DFT results

wurtzite AlN co-doped with Ca (12.5% of cation sites) and Ge (12.5% of cation sites), relaxed lattice parameters and positions (zero stress), one Al<sub>36</sub>Ca<sub>6</sub>Ge<sub>6</sub>N<sub>48</sub> SQS, no configurational averaging / HSE06 on r2SCAN+rVV10 geometries (remark: this method missed its lab check) / calculated band-gap energy (counting any defect levels): 3.06 eV
amorphous 2:2:1 indium-gallium-zinc oxide, Ga atom (neighbours O at 1.86, 1.88 and 1.90 Å; H at 1.58 Å; nearest metal Zn at 3.08 Å; 1.58 Å from the defect) at interstitial H (charge -1; as H on metal; nearest metals Ga at 1.6 Å, In at 2.5 Å, Zn at 3.3 Å, Zn at 3.3 Å and In at 3.3 Å) / LAK on r2SCAN geometries (remark: such values missed their lab check; a learned potential made the glass; usually not the lowest form at this charge) / ⁷¹Ga C_Q: -15.1 MHz / quadrupole asymmetry parameter η: 0.41
dissociative attachment process e + AlF<sub>2</sub>Cl → Cl + AlF<sub>2</sub>⁻ in the gas phase / ωB97M-V//ωB97X-D3(BJ) (remark: not checked against measurements) / thermochemical threshold at 0 K: 2.97 eV
diamond cubic silicon, pair made of a substitutional zinc impurity and interstitial hydrogen (Zn<sub>Si</sub>–H<sub>i</sub>), charge -1, Cs symmetry, atom: the defect's H, with 1 Si and 1 Zn as neighbours / r2SCAN / Si-H-Zn angle: 148 deg
(010)-oriented monoclinic ZrO<sub>2</sub> between two (001)-oriented TiN electrodes with O added at an areal density of 5.5 nm⁻², added O atom (bonded to 6 Ti at 2.16 to 2.27 Å; 4.3 Å into the electrode from the electrode's outer plane) at O on N's site (4.3 Å into the electrode from the electrode's outer plane) in a stack / r2SCAN ΔSCF (remark: atoms' shifts narrowly missed their lab check; one small model of the interface; the shift's zero is unsure by a few tenths of an eV; includes this model's interface dipole) / O 1s core-level shift relative to the mean binding energy 3 to 5.5 Å from the metal in defect-free monoclinic ZrO<sub>2</sub>(010): 0.80 eV
0.25 ML O(hcp)/Ru(0001)-(2×2), C atom (in C2H6Al; bonded to 3 H and Al) of reacted AlMe3 (split into C2H6Al (on O and Ru) and CH3 (on Ru)), adsorbed at a surface density of 0.99 × 10¹⁴ per cm² / r2SCAN+rVV10 (remark: other products may be lower) / length of the C–H bond: 1.09 angstrom / length of the C–Al bond: 1.95 angstrom / height along the surface normal, measured from the adsorbate-free slab's topmost heavy atom: 2.7 angstrom
amorphous organosilicate dielectric (SiCOH) with a CH<sub>2</sub> bridge fraction of 0.25 (model composition Si<sub>32</sub>C<sub>16</sub>O<sub>48</sub>H<sub>32</sub>), reaction Si-C + HCl → Si-Cl + H-C of one molecule with one Si-C bond, single typical site: bond length 1.86 Å, Si under attack with 2 O and 2 C neighbors, departing C with 2 H and 2 Si neighbors and angles to the bond of 107°, 110° and 115° / rev-vdW-DF2 on r2SCAN+rVV10 geometries (remark: the same calculation in r2SCAN+rVV10 missed its lab check on reaction energies; the glass is a bond-switching model) / ΔE<sub>r</sub> with respect to the isolated gas molecule and the empty glass host (exothermic if < 0): 0.28 eV
Ti(CH<sub>3</sub>)<sub>2</sub>(a) → Ti(CH<sub>2</sub>)(CH<sub>3</sub>)(a) + H(a) step on the C49-TiSi<sub>2</sub>(021) slab terminated by Si (bulk cell with a < c < b) / harmonic transition-state theory on optB88-vdW//rev-vdW-DF2 (remark: the same calculation in rev-vdW-DF2 missed its lab check on barriers; the barrier may be far too high, as the path may not begin at the reactant's lowest pose) / log10 of the reverse rate constant in s⁻¹ at 300 °C, per site at unit coverages: 3.9
Cu<sub>2</sub>O(100) surface bearing 5.6 bridging OH groups per nm², representing the native oxide of copper, reaction Ru(acac)2(CO)2 → Ru(acac)2(CO)* + CO (Ru(acac)2(CO)2 = bis(acetylacetonato)dicarbonylruthenium), in-plane cell area 1.43 nm² / HSE06-D3(BJ)//r2SCAN+rVV10 (remark: not checked against measurements) / adsorbed-product state energy with respect to the isolated reactants: -0.04 eV / overall energy change of reaction from isolated reactants to isolated products: -0.18 eV / reaction energy for desorption of the gaseous product: -0.14 eV
BaPd<sub>2</sub>P<sub>2</sub> (P4/mmm, #123), cell and coordinates from the r²SCAN meta-GGA / LAK / ⟨v<sub>F</sub>⟩: 9.07 ×10⁵ m/s
gallium arsenide (F-43m, #216), γ-line for a rigid shift of 1/2[1-10] on the (111) plane, glide-set slip / r2SCAN (remark: not checked against measurements) / unstable stacking fault energy γ<sub>usf</sub> with relaxation only normal to the slip plane: 3580 mJ/m² / normalized displacement at the GSFE curve maximum, with atoms relaxed only normal to the fault plane: 0.5 / τ<sub>max</sub> (relaxed only along the normal): 34.70 GPa
bare Mo(110), C6H6 adsorbed, 1.12 nm² cell, gas at 10 Pa / transition-state theory on rev-vdW-DF2//r2SCAN+rVV10 (remark: this method missed its lab check on desorption) / log10 of the equilibrium fractional coverage by the intact molecule at 250 °C, ignoring reactions: 0.0
fluorinated monoclinic HfO2(-111), with 18.3 F per nm², reaction HfH2* + 2 F* → Hf vacancy + HfH2F2(g) at a top Hf atom (originally bonded to already come out onto the surface, 6.3 Å from its site, and has 6 F), in a rebuilt form of the surface, 1.31 nm² cell / ωB97M-V//r2SCAN+rVV10 (remark: not checked against measurements; the surface has many rebuilt forms, and lower ones may exist; the surface is metastable, as it has a lower form) / energy to desorb the etch product: 2.78 eV
Si nitride Si-N scission by HF (Si(NH<sub>2</sub>)F<sub>2</sub>-NHSiH<sub>3</sub> cluster, aqueous phase), 3 additional explicit H₂O, etchant at 1 mol L⁻¹, associative reaction path / ωB97M-V/C-PCM//B3LYP-D4 (remark: this method missed its lab check; the change with temperature is unreliable; ωB97M-V's Si-N barriers are far below those from measured etch rates) / log10 of the Eyring rate constant per bond (s⁻¹) at 80 °C and 1 M etchant: 5.0
amorphous indium-gallium oxide (2:1 In:Ga), O atom (neighbours In at 2.06 Å (which has 3 O), In at 2.08 Å (5 O), In at 2.11 Å (5 O); 4.18 Å from the defect) at an O vacancy holding one H (charge 0; as H on metal; the missing O was bonded to 2 In and 1 Ga; nearest metals Ga at 1.9 Å, In at 2.2 Å, In at 2.3 Å, In at 3.4 Å and In at 3.5 Å) / LAK on r2SCAN geometries (remark: not checked against measurements; a learned potential made the glass; this form is never the stable one in HSE06) / isotropic hyperfine interaction constant of the ¹⁷O nucleus: -61.1 MHz / ¹⁷O hyperfine principal value (smallest in magnitude): -45.3 MHz / intermediate-magnitude principal value of the ¹⁷O hyperfine tensor: -45.7 MHz / principal ¹⁷O HFCC (largest in magnitude): -92.4 MHz
zinc-blende GeSi (F-43m), B on Si's site, ordered model, charge -1 / r2SCAN / off-center displacement of B: 0.00 angstrom
the gas-phase reaction Ge(OMe)4 + NH3 → Ge(NH2)(OMe)3 + MeOH / CCSD(T)//PBE0-D3(BJ) (remark: not checked against measurements) / ΔH(298 K) of reaction: 22.8 kJ mol⁻¹
TiO<sub>2</sub>:Ga (rutile, 2 Ga_Ti + 1 V_O in 8 f.u.), film orientation: (001), biaxial strain: -2%, space group: Cm, configuration: lowest in energy found, axes: ideal rutile with a ≤ b, conditions: single domain, 0 K, fixed strain / LDA (remark: the same calculation in r2SCAN+rVV10 missed its lab check; functionals disagree on whether it's polar; undoped rutile TiO2 comes out much too soft) / out-of-plane differential permittivity averaged over fields from −1 to +1 MV/cm: 52.0 / induced out-of-plane polarisation at a field of 1 MV/cm, in the stiffer sense: 4.45 μC/cm2 / stored energy density U (E = 1 MV/cm, out of plane, stiffer polarity): 2.20 J/cm³
Pt(MeCp)Me3 adsorbed on bare Co(0001), coverage 1.19 per nm², reacted: split into PtC7H10 (on Co) and 2 × CH3 (on Co), 5 Pt-C bonds opened / rev-vdW-DF2 (remark: the same calculation in r2SCAN+rVV10 missed its lab check; other products may be lower) / adsorption energy of the reacted state relative to the gas-phase molecule (negative if exothermic): -2.15 eV
NH-adsorbed hydroxylated m-ZrO<sub>2</sub> (-111) surface, 4.5 bridging OH groups/nm², molecular adsorption, coverage 0.75 nm⁻² / r2SCAN+rVV10 (remark: not checked against measurements) / adsorption energy, negative when adsorption is favourable: -2.11 eV
Ru(0001) surface covered by disordered RuO<sub>2</sub> with 3.8 OH/nm² (Ru native-oxide model), reaction HfCl4 → HfCl3* + Cl* at a full inhibitor layer of bis(dimethylamino)dimethylsilane (bound by SiMe2(NMe2)2 + H* → SiC4H12N* + C2H7N; 1.9 per nm²), less one molecule per cell,, in-plane cell area 1.57 nm², pressure of the gas 10 Pa / transition-state theory on rev-vdW-DF2//r2SCAN+rVV10 (remark: not checked against measurements; its electronic state is in doubt; one patch of a glass that a learned potential made; with estimated vibrations) / Arrhenius activation energy referenced to the adsorbed state at 250 °C: 0.08 eV / log10 of the rate constant from the adsorbed state in s⁻¹ at 250 °C: 12.4 / log10(k<sub>rev</sub>/s⁻¹) at 250 °C: 3.8 / log10 of the reaction probability per impingement at T = 250 °C: 0.0
amorphous 1:2:1 indium-gallium-zinc oxide, O atom (neighbours Ga at 1.84 Å (which has 3 O), Zn at 1.91 Å (4 O), Zn at 1.92 Å (4 O); 3.19 Å from the defect) at an O vacancy (charge +1; the missing O was bonded to 1 In and 2 Ga; nearest metals Ga at 1.7 Å, In at 2.7 Å, Ga at 2.9 Å, Ga at 3.0 Å and Zn at 3.1 Å) / r2SCAN (remark: a learned potential made the glass; this form is never the stable one in HSE06) / local s spin magnetization inside the PAW sphere: 0.005 electrons / p-orbital spin population in the atom's PAW sphere: 0.048 electrons
rutile TiO2 (P42/mnm), Cu on Ti's site, charge 0, spin 3/2, about C1 symmetry, nucleus: O with 2 Ti at 1.88 to 1.93 Å and 1 Cu at 1.99 Å, 1.99 Å from the atom with the most spin, mean of 3 alike / r2SCAN on HSE06 geometries (remark: a lower, rearranged state exists) / ¹⁷O quadrupolar coupling constant C<sub>Q</sub>: -3.62 MHz / spin density integrated over the atom's Voronoi cell: 0.149 electrons
β-Si3N4(0001) with 6.0 NH2 and 6.0 NH per nm², band of the antisymmetric N-H stretch of hydrogen-bonded NH2 bonded to Si (one mode per cell) at the reacting site after the step N-H* + HfCp(NMe2)3 → N-Hf(C5H5)(NMe2)2* + HNMe2, 1.5 nm² cell / PBEsol (remark: such values missed their lab check in r2SCAN+rVV10; the product may have lower forms) / harmonic vibrational wavenumber ν̃: 3430 cm^-1